Simulation summary

We ran r2SCAN+rVV10 on a polar o-phase (Pca21) HfO$_{2}$ (111) film with 6 layers of metal ions and vacuum on both sides (P ∥ c, 1 × (OH⁻ at +P, H⁺ at −P), 2 Al_Hf + 1 V_O per 45 Å² cell, dopants in the +P surface cation layer) (remark: not checked against measurements; includes a lasting rearrangement of the host) and found that its mean bond-vector displacement upon doping in cation plane 1, counted from the positive polarization face is 0.92 angstrom, its mean bond-vector displacement upon doping in cation plane 2, counted from the positive polarization face is 0.13 angstrom, its mean bond-vector displacement upon doping in cation plane 3, counted from the positive polarization face is 0.02 angstrom, its mean bond-vector displacement upon doping in cation plane 4, counted from the positive polarization face is 0.01 angstrom, its mean bond-vector displacement upon doping in cation plane 5, counted from the positive polarization face is 0.00 angstrom and its mean bond-vector displacement upon doping in cation plane 6, counted from the positive polarization face is 0.00 angstrom.